First-principles data

We ran HSE06@PBE on t-HfO2 (-1% biaxial strain in the (001) plane) and found that its computed band gap is 6.4 eV. In experiments on unstrained HfO2 (monoclinic, P21/c), the band gap is 5.8 eV.
When Pb2ZrTiO6 (P4mm) is calculated with PBE, the computed band gap is 2.4 eV.
We ran PBE on Pb2ZrHfO6 (Fm-3m) and found that its computed band gap is 2.3 eV.
We ran PBEsol on InGa5P6 (P3m1) (+5.4% shear strain between [1-100] and [11-20]) and found that its computed band gap is 0.6 eV.